Calculated properties

Crystal	Case	Functional	Vacuum-referenced C 1s core-level binding energy calibrated against one experimental peak [eV]	ΔEB(C 1s) relative to C bound to 4 H in CH4(g) [eV]
gaseous 2,2,6,6-tetramethyl-3,5-heptanedione (enol) (Hthd)	C atom (bonded to O and 2 C; C-O 1.32 Å, C-C 1.37 to 1.51 Å), molecule in vacuo	HSE06 ΔSCF on r2SCAN+rVV10 geometries	292.37	1.52